First-principles data

Fe3P (I-4) (-0.5% uniaxial strain along [001]) was studied in DFT-PBEsol, where its volume equals 10.7 A^3/atom.
Within optB88-vdW, InLiO (Pma2) is found to have a volume of 16.5 A^3/atom.